TiMoSSe3 (No. 6), on the lattice of HfTiSSe3
functional: HSE06
total magnetic moment per atom: 0.33 μB/atom

Ni3CoV4Si4 (No. 25)
functional: r2SCAN
d_max from V to its first coordination shell: 2.993 Å

RhAuS2 (No. 13), on the lattice of AuCoS2
functional: PBEsol+DMFT
maximum PM-phase persistent d-shell moment: 0.000 Bohr magnetons
maximum instantaneous local moment of a d shell: 1.150 Bohr magnetons

C18H14O2Se2 (P-1), at 1 GPa
functional: r2SCAN+D3(BJ)
cell volume per atom: 9.9 Å^3/atom

AlMo4W2Ti (No. 166), R-3m order with 50% unlike pairs
functional: optB88-vdW
electronic DOS in a window of about ±0.4 eV centered on the Fermi energy: 0.901 states/eV per atom

PdSc3 (No. 63), on the lattice of Sc3Ni
functional: AM05
electronic DOS in a window of about ±0.2 eV centered on the Fermi energy: 1.522 states/eV per atom

TiCs2Br4I2 (No. 71)
functional: BEEF-vdW
calculated direct band gap: 1.210 eV

C16H6F4N2O2 (P21/c), at 4 GPa
functional: r2SCAN+D3(BJ)
wavenumber of the lowest-lying optical phonon at the Brillouin zone centre (negative if imaginary): 58.18 1/cm

Nb2CoAl3 (Cmmm)
functional: MACE-MPA-0 (machine-learned potential)
cell volume per atom: 15.4 Å^3/atom

SnZrSe2S2 (No. 81), at 4.5 GPa
functional: rSCAN
electron effective mass: 0.54 m_0

HfSn3SSe7 (No. 8), +0.5% uniaxial strain along [010]
functional: HSE06
calculated band-gap energy: 0.56 eV

TiSOCl6 (P-1), -3% biaxial strain in the (001) plane
functional: SOGGA11
calculated direct band gap: 2.544 eV